First-principles data

1. Rb₄Cu₄Br₁₁ (rubidium copper bromide) (P4/mmm): r2SCAN+rVV10 largest atomic magnetic moment 0.26 Bohr magnetons, magnetization 0.01 T, abs((N_↑ − N_↓)/(N_↑ + N_↓)) at EF 19 %, min(E_non-FM) − EFM 6 meV per magnetic atom
2. LiFeIn4O8 (F-43m): r2SCAN+U largest atomic magnetic moment 3.91 Bohr magnetons, magnetization 0.00 T, min(E_non-FM) − EFM -16.8 meV per magnetic atom
3. K₄ScCr₂F₁₂ (potassium scandium chromium fluoride) (I4₁md): DFT-r2SCAN largest atomic magnetic moment 3.05 Bohr magnetons, magnetization 0.00 T, min(E_non-FM) − EFM -8 meV per magnetic atom
4. RbAgMnF₆ (rubidium silver manganese fluoride) (F4̄3m): r2SCAN+U largest atomic magnetic moment 2.63 Bohr magnetons, magnetization 0.00 T, min(E_non-FM) − EFM -3 meV per magnetic atom
5. Tl3CrF6 (Fm-3m): r2SCAN+U largest atomic magnetic moment 2.41 Bohr magnetons, magnetization 0.00 T, min(E_non-FM) − EFM -1 meV per magnetic atom
6. Rb₈Mn₄F₁₉ (rubidium manganese fluoride) (P4mm): r2SCAN+U largest atomic magnetic moment 4.17 Bohr magnetons, magnetization 0.14 T, min(E_non-FM) − EFM -40 meV per magnetic atom
7. ZrCoAs (zirconium cobalt arsenide) (Pnma): DFT-r2SCAN (remark: the magnetic order is undecided) largest atomic magnetic moment 0.39 Bohr magnetons, magnetization 0.00 T, abs((N_↑ − N_↓)/(N_↑ + N_↓)) at EF 0.0 %, min(E_non-FM) − EFM -2 meV per magnetic atom
8. RaMn₂As₂ (radium manganese arsenide) (I4/mmm): r2SCAN+rVV10 largest atomic magnetic moment 3.94 Bohr magnetons, magnetization 0.00 T, min(E_non-FM) − EFM -446 meV per magnetic atom